First-principles data

Calculations on a magnesium–germanium defect pair (MgSi–GeSi) in 4H-SiC (hk configuration on Si sites, total magnetic moment 3 μ_B for q = +1 and 2 μ_B for q = 0) with HISS (remark: the pair isn't bound at some charges; such values missed their lab check) yield a vertical emission energy if radiative (electron capture at charge +1) of 2.70 eV, a vertical photoionization energy (electron release from charge 0) of 3.53 eV, a vertical emission energy if radiative (hole capture at charge 0) of 0.15 eV and a vertical photoionization energy (hole release from charge +1) of 0.98 eV. Calculations on Al on Ga's site next to a vacancy of N in wurtzite GaN in P63mc (net spin 0 μB at charge +3 and 1 μB at charge +2) with hybrid DFT (HSE06) (remark: one charge is never the lowest (negative U); the pair isn't bound at some charges; such energies were too low in their lab check) yield a vertical emission energy if radiative (electron capture at charge +3) of 1.55 eV and a vertical photoionization energy (hole release from charge +3) of 1.66 eV.